At the PET-OMat-S (machine-learned potential) level, Cs3OsO4 (space group I4/mmm) shows an elastic constant C44 of 2.98 GPa and a Poisson's ratio (Hill average) of 0.366. According to PET-OMAD-S+D3(BJ) (machine-learned potential), trigonal Hf3SnS5Se3 (space group P3m1) has an elastic constant C44 of 16.84 GPa and a Poisson's ratio (Hill average) of 0.230. According to LDA, tetragonal ordered Sn0.5Ge0.5S (space group P4/mmm) has an elastic constant C44 of 22.35 GPa, a Poisson's ratio (Hill average) of 0.266, a longitudinal speed of sound in a polycrystal of 4.877 km/s, a transverse speed of sound in a polycrystal of 2.755 km/s and an elastic Debye temperature of 331.1 K. At the PET-OMat-S (machine-learned potential) level, tetragonal Zr2MnZn (space group P4/mmm) shows an elastic constant C44 of 61.73 GPa, a Poisson's ratio (Hill average) of 0.334, a longitudinal speed of sound in a polycrystal of 5.123 km/s, a transverse speed of sound in a polycrystal of 2.555 km/s and an elastic Debye temperature of 329.7 K. At the r²SCAN level, cubic Co11Si5 (space group Pm-3m) shows an elastic constant C44 of 147.2 GPa, a largest spin moment on one atom of 1.759 μB, a Poisson's ratio (Hill average) of 0.309, a longitudinal speed of sound in a polycrystal of 6.659 km/s, a transverse speed of sound in a polycrystal of 3.503 km/s and an elastic Debye temperature of 531.6 K. At the PET-OMAD-S (machine-learned potential) level, rhombohedral Ga6AsSb5 (space group R3) shows an elastic constant C44 of 23.76 GPa, a Poisson's ratio (Hill average) of 0.262, a Vickers hardness (empirical estimate) of 4.272 GPa, a longitudinal speed of sound in a polycrystal of 3.972 km/s, a transverse speed of sound in a polycrystal of 2.256 km/s and an elastic Debye temperature of 247.6 K. According to SevenNet-l3i5 (machine-learned potential), Co2Pd3Ni2 (space group R3m) has an elastic constant C44 of 54.47 GPa, a Poisson's ratio (Hill average) of 0.347, a longitudinal speed of sound in a polycrystal of 5.256 km/s, a transverse speed of sound in a polycrystal of 2.543 km/s and an elastic Debye temperature of 361.0 K. According to PET-MAD-S 1.6 (machine-learned potential), tetragonal BaSrAg2Te2F2 (space group P4mm) has an elastic constant C44 of 25.44 GPa, a Poisson's ratio (Hill average) of 0.301, a longitudinal speed of sound in a polycrystal of 3.509 km/s, a transverse speed of sound in a polycrystal of 1.873 km/s and an elastic Debye temperature of 216.1 K. At the MACE-MPA-0 (machine-learned potential) level, tetragonal V7Co (space group I4/mmm) shows an elastic constant C44 of 45.78 GPa, a Poisson's ratio (Hill average) of 0.378, a longitudinal speed of sound in a polycrystal of 6.457 km/s, a transverse speed of sound in a polycrystal of 2.857 km/s and an elastic Debye temperature of 408.6 K. According to MACE-MPA-0 (machine-learned potential), tetragonal La8AsP3Sb4 (space group I4/mmm) has an elastic constant C44 of 28.51 GPa, a Poisson's ratio (Hill average) of 0.229, a longitudinal speed of sound in a polycrystal of 4.321 km/s, a transverse speed of sound in a polycrystal of 2.560 km/s and an elastic Debye temperature of 266.4 K. According to PBEsol, trigonal Sr3Mg2Ag2Sb4 (space group P-3m1) has an elastic constant C44 of 27.91 GPa, a Poisson's ratio (Hill average) of 0.239, a longitudinal speed of sound in a polycrystal of 3.946 km/s, a transverse speed of sound in a polycrystal of 2.311 km/s and an elastic Debye temperature of 249.7 K. At the PET-MAD-S 1.6 (machine-learned potential) level, Nb4AlC2 (space group R-3m) shows an elastic constant C44 of 72.09 GPa, a Poisson's ratio (Hill average) of 0.302, a longitudinal speed of sound in a polycrystal of 6.547 km/s, a transverse speed of sound in a polycrystal of 3.484 km/s and an elastic Debye temperature of 476.0 K. According to CHGNet 0.3.0 (machine-learned potential), trigonal Cs2RuF6 (space group P-3m1) has an elastic constant C44 of 6.42 GPa, a Poisson's ratio (Hill average) of 0.320, a longitudinal speed of sound in a polycrystal of 2.423 km/s, a transverse speed of sound in a polycrystal of 1.248 km/s and an elastic Debye temperature of 154.4 K. At the PET-OMat-S (machine-learned potential) level, tetragonal Sc2TiIn (space group P4/mmm) shows an elastic constant C44 of 66.63 GPa, a Poisson's ratio (Hill average) of 0.267, a longitudinal speed of sound in a polycrystal of 5.015 km/s, a transverse speed of sound in a polycrystal of 2.827 km/s and an elastic Debye temperature of 335.5 K. At the PET-OMat-S (machine-learned potential) level, tetragonal Sr2Au3ZnGa4 (space group P-4m2) shows an elastic constant C44 of 4.46 GPa, a Poisson's ratio (Hill average) of 0.420, a longitudinal speed of sound in a polycrystal of 2.915 km/s, a transverse speed of sound in a polycrystal of 1.081 km/s and an elastic Debye temperature of 130.6 K. According to PET-MAD-S 1.6 (machine-learned potential), tetragonal Hf4ZrC4 (space group I4/m) has an elastic constant C44 of 125.4 GPa, a Poisson's ratio (Hill average) of 0.181, a longitudinal speed of sound in a polycrystal of 5.680 km/s, a transverse speed of sound in a polycrystal of 3.545 km/s and an elastic Debye temperature of 483.1 K. According to MACE-MPA-0 (machine-learned potential), tetragonal Rb3RhO4 (space group I4/mmm) has an elastic constant C44 of 9.69 GPa, a Poisson's ratio (Hill average) of 0.285, a longitudinal speed of sound in a polycrystal of 3.538 km/s, a transverse speed of sound in a polycrystal of 1.940 km/s and an elastic Debye temperature of 234.9 K. According to PET-OMat-S (machine-learned potential), rhombohedral Sc2Rh4ZnSn (space group R-3m) has an elastic constant C44 of 62.66 GPa, a Poisson's ratio (Hill average) of 0.300, a longitudinal speed of sound in a polycrystal of 5.234 km/s, a transverse speed of sound in a polycrystal of 2.795 km/s and an elastic Debye temperature of 369.2 K. According to MACE-MPA-0 (machine-learned potential), Zr8CuNiGa2 (space group P422) (remark: doubtful: the cell is unstable against strain in DFT) has an elastic constant C44 of 39.15 GPa, a Poisson's ratio (Hill average) of 0.363, a longitudinal speed of sound in a polycrystal of 4.524 km/s, a transverse speed of sound in a polycrystal of 2.096 km/s and an elastic Debye temperature of 260.2 K. At the SevenNet-l3i5 (machine-learned potential) level, tetragonal UAsS (space group I4/mmm) shows an elastic constant C44 of 51.29 GPa, a Poisson's ratio (Hill average) of 0.229, a longitudinal speed of sound in a polycrystal of 3.991 km/s, a transverse speed of sound in a polycrystal of 2.366 km/s and an elastic Debye temperature of 286.8 K. At the MACE-MPA-0 (machine-learned potential) level, SrCoCdGa2 (space group P4/mmm) shows an elastic constant C44 of 13.54 GPa, a Poisson's ratio (Hill average) of 0.286, a longitudinal speed of sound in a polycrystal of 4.151 km/s, a transverse speed of sound in a polycrystal of 2.273 km/s and an elastic Debye temperature of 270.2 K. At the PET-OMAD-S (machine-learned potential) level, SrIn2CdCl6 (space group R3) (on the lattice of CaIn2CdCl6) shows an elastic constant C44 of 7.70 GPa, a Poisson's ratio (Hill average) of 0.433, a longitudinal speed of sound in a polycrystal of 3.010 km/s, a transverse speed of sound in a polycrystal of 1.036 km/s and an elastic Debye temperature of 115.7 K. According to SevenNet-0 (machine-learned potential), rhombohedral CdMg3S2Te2 (space group R3m) has an elastic constant C44 of 12.15 GPa, a Poisson's ratio (Hill average) of 0.339, a longitudinal speed of sound in a polycrystal of 4.042 km/s, a transverse speed of sound in a polycrystal of 1.994 km/s and an elastic Debye temperature of 217.4 K. At the PET-OMat-S (machine-learned potential) level, hexagonal HoFe3Zn2 (space group P6/mmm) shows an elastic constant C44 of 54.84 GPa, a Poisson's ratio (Hill average) of 0.260, a longitudinal speed of sound in a polycrystal of 4.387 km/s, a transverse speed of sound in a polycrystal of 2.499 km/s and an elastic Debye temperature of 334.2 K. According to GFN1-xTB (tight binding), rhombohedral V6C3O (space group R3) has an elastic constant C44 of 75.38 GPa, a Poisson's ratio (Hill average) of 0.315, a longitudinal speed of sound in a polycrystal of 6.500 km/s, a transverse speed of sound in a polycrystal of 3.380 km/s and an elastic Debye temperature of 520.0 K. At the PET-MAD-S 1.6 (machine-learned potential) level, BaAgCuSb2 (space group P4/nmm) shows an elastic constant C44 of 36.50 GPa, a Poisson's ratio (Hill average) of 0.293, a longitudinal speed of sound in a polycrystal of 3.612 km/s, a transverse speed of sound in a polycrystal of 1.953 km/s and an elastic Debye temperature of 221.7 K. According to SevenNet-l3i5 (machine-learned potential), tetragonal cesium niobate (space group P4mm) has an elastic constant C44 of 22.27 GPa, a Poisson's ratio (Hill average) of 0.298, a longitudinal speed of sound in a polycrystal of 4.634 km/s, a transverse speed of sound in a polycrystal of 2.486 km/s and an elastic Debye temperature of 310.0 K. According to MACE-MPA-0 (machine-learned potential), tetragonal Y3CoAg2 (space group P4/mmm) has an elastic constant C44 of 30.13 GPa, a Poisson's ratio (Hill average) of 0.305, a longitudinal speed of sound in a polycrystal of 4.072 km/s, a transverse speed of sound in a polycrystal of 2.157 km/s and an elastic Debye temperature of 253.9 K. At the PET-OMat-S (machine-learned potential) level, RbCoC4O4 (space group I-4) shows an elastic constant C44 of 5.45 GPa, a Poisson's ratio (Hill average) of 0.071, a longitudinal speed of sound in a polycrystal of 2.557 km/s, a transverse speed of sound in a polycrystal of 1.737 km/s and an elastic Debye temperature of 210.2 K. According to HSE06, tetragonal Co2NiSn (space group P4/mmm) has an elastic constant C44 of 40.67 GPa and a largest spin moment on one atom of 1.933 μB. At the MACE-MPA-0 (machine-learned potential) level, FeCo5Cd2 (space group I4/mmm) shows an elastic constant C44 of 97.41 GPa, a Poisson's ratio (Hill average) of 0.325, a longitudinal speed of sound in a polycrystal of 5.065 km/s, a transverse speed of sound in a polycrystal of 2.579 km/s and an elastic Debye temperature of 361.3 K. According to MACE-MPA-0 (machine-learned potential), rhombohedral Ti2Cr2C3N (space group R-3m) has an elastic constant C44 of 83.14 GPa, a Poisson's ratio (Hill average) of 0.314, a longitudinal speed of sound in a polycrystal of 8.519 km/s, a transverse speed of sound in a polycrystal of 4.439 km/s and an elastic Debye temperature of 712.5 K.